Computed values

aqueous [TiO(CHO2)(OH)(H2O)3], distorted octahedral, singlet, ligand bound by 1 carboxyl O; ligand, in any protonation state: formate
functional: B3LYP-D4/C-PCM with no outer waters
highest harmonic wavenumber: 3847 cm-1

Fe(HS)(H2O)5²⁺ (aq), octahedral, sextet; ligand, in any protonation state: sulfide
functional: B3LYP-D4/C-PCM with no outer waters
highest harmonic wavenumber: 3819 cm-1

Ce(C6H5O2)(H2O)7²⁺ (aq), capped square antiprismatic, doublet, ligand bound by 1 phenolic O and 1 phenolic OH, protonated at coordinated phenolic O; ligand, in any protonation state: catecholate
functional: B3LYP-D4/C-PCM with no outer waters
highest harmonic wavenumber: 3841 cm-1

[Ru(OH)2(H2O)4](aq), geometry: distorted octahedral, multiplicity: 1
functional: B3LYP-D4/C-PCM with no outer waters
highest harmonic wavenumber: 3802 cm-1